We ran HSE06+D3(BJ) on Ga3AlSe2S2 (Cm) and found that its calculated bandgap energy is 1.99 eV.
We ran HSE06 on Sn2Si3Ge (P21) and found that its calculated bandgap energy is 0.31 eV.
When ordered Hg<sub>0.75</sub>Cd<sub>0.25</sub>Te (Pc, No. 7) is calculated with BEEF-vdW, the calculated bandgap energy is 0.00 eV.
We ran MS0 on ordered InP<sub>0.2</sub>As<sub>0.8</sub> (Imm2, No. 44) (remark: doubtful: the gap is so narrow that the bands may be crossed or inverted) and found that its calculated bandgap energy is 0.12 eV.
When YScCO (C2/m, No. 12) is calculated with HSE12, the calculated bandgap energy is 1.36 eV.
We ran HSE06 on gallium monoxide (GaO) (P4<sub>1</sub>2<sub>1</sub>2, No. 92) and found that its calculated bandgap energy is 4.86 eV.
We ran HSE06 on Cs<sub>2</sub>MgSi (Cmcm, No. 63) and found that its calculated bandgap energy is 0.71 eV.
When Fe<sub>6</sub>IrSn (C2/m, No. 12) is calculated with GGA-PBEsol, the calculated bandgap energy is 0.00 eV.
We ran HSE06 on a Pd<sub>5</sub>Al<sub>2</sub>(001) slab (C2/c, No. 15) (3.6 Å thick film) and found that its calculated bandgap energy is 0.00 eV.
We ran GGA-PBEsol on Au<sub>5</sub>Ga<sub>2</sub>SnPb (Cm, No. 8) and found that its calculated bandgap energy is 0.00 eV.
We ran r²SCAN on a PbAl<sub>2</sub>ZrO<sub>6</sub>(10-10) slab (P-3m1, No. 164) (9.0 Å thick film) and found that its calculated bandgap energy is 2.58 eV.
When LaAg2Zn (R-3m) is calculated with r2SCAN+SOC, the calculated bandgap energy is 0.00 eV.
We ran mBEEF on MnCo<sub>3</sub>B<sub>2</sub> (Fmm2, No. 42) and found that its calculated bandgap energy is 0.00 eV.
When an ordered Cd<sub>0.5</sub>Zn<sub>0.5</sub>S<sub>0.75</sub>Se<sub>0.25</sub>(11-20) slab (R3m, No. 160) (8.0 Å thick film) is calculated with HISS, the calculated bandgap energy is 3.22 eV.
We ran HSEsol on an YbRu<sub>2</sub>Si<sub>2</sub>(100) slab (I4/mmm, No. 139) (8.3 Å thick film) and found that its calculated bandgap energy is 0.00 eV.
We ran HISS on BiCl₆Li₂Rb (R-3) and found that its calculated bandgap energy is 5.15 eV.
When an YMoN<sub>3</sub>(001) slab (C2/c, No. 15) (11.5 Å thick film) is calculated with HISS+SOC, the calculated bandgap energy is 2.88 eV.
When ordered Cs<sub>0.2</sub>Rb<sub>0.8</sub>I (Immm, No. 71) is calculated with GGA-PBEsol, the calculated bandgap energy is 3.80 eV.
We ran PBEsol+D3(BJ) on the (010) surface of Mg2Cd3Se2Te3 (Cm) (8.9 Å film) and found that its calculated bandgap energy is 1.78 eV.
We ran r2SCAN+rVV10 on D0a NbPt<sub>3</sub> and found that its calculated bandgap energy is 0.00 eV.
We ran HSE12 on a MgV<sub>2</sub>Rh<sub>3</sub>(101) slab (P4/mmm, No. 123) (10.9 Å thick film) and found that its calculated bandgap energy is 0.00 eV.
We ran HISS on the (010) surface of Cd4HgSeTe4 (Cm) (6.8 Å film) and found that its calculated bandgap energy is 2.28 eV.
When ordered Rb<sub>2</sub>Al<sub>0.5</sub>In<sub>0.5</sub>Ga<sub>2</sub> (Imm2, No. 44) is calculated with r²SCAN, the calculated bandgap energy is 0.33 eV.
We ran r²SCAN on U<sub>2</sub>PN<sub>2</sub> (I4/mmm, No. 139) and found that its calculated bandgap energy is 0.00 eV.
When Y<sub>2</sub>Se<sub>2</sub>Te (Immm, No. 71) is calculated with WC, the calculated bandgap energy is 1.40 eV.
When the (010) surface of MgCN2 (Pnma) (8.1 Å film) is calculated with HSE06, the calculated bandgap energy is 4.65 eV.
When Zr<sub>3</sub>RuRh<sub>2</sub> (P-3m1, No. 164) is calculated with LDA, the calculated bandgap energy is 0.00 eV.
When the (11-20) surface of PdNiF6 (R-3) (4.9 Å film) is calculated with PBEsol+U, the calculated bandgap energy is 1.15 eV.
When the (10-11) surface of YAlSi2 (P-3m1) (16.9 Å film) is calculated with vdW-DF2, the calculated bandgap energy is 0.00 eV.
We ran HISS on the (100) surface of TiCu2 (Cmcm) (7.9 Å film) and found that its calculated bandgap energy is 0.00 eV.
When Mg<sub>2</sub>Al<sub>2</sub>Se<sub>3</sub>Te<sub>2</sub> (P-3m1, No. 164) is calculated with HSE06+D3, the calculated bandgap energy is 2.63 eV.
When Sr<sub>4</sub>Mg<sub>3</sub>Al (P4/mmm, No. 123) is calculated with HSE06, the calculated bandgap energy is 0.00 eV.